Simulation summary

PdP2O7 (space group P21/c), calculated at 600 K by r²SCAN => cubic anharmonicity of the forces at classical thermal amplitudes as a percentage of the harmonic term 19, four-phonon percentage of the total scattering rate of heat-carrying phonons 27, coherences' conductivity κ_C as a percentage of total lattice thermal conductivity 22
MgAl2Te2Se2 (space group C2) by r2SCAN+rVV10 and r2SCAN => strongest IR peak position 295 cm⁻¹, band strength A of the most intense IR absorption 447 km/mol, sum of IR intensities 2247 km/mol, ω_LO,max 379 cm⁻¹
NdTeCl (space group P4/nmm) by r2SCAN+rVV10 => centroid of the Nd-projected phonon DOS 103 cm⁻¹, centroid of the Te-projected phonon DOS 103 cm⁻¹, centroid of the Cl-projected phonon DOS 193 cm⁻¹
Rb3PS4 (space group Pnma) by r2SCAN+rVV10 => average on-site IFC (Rb) 32 N/m, average on-site IFC (P) 371 N/m, average on-site IFC (S) 130 N/m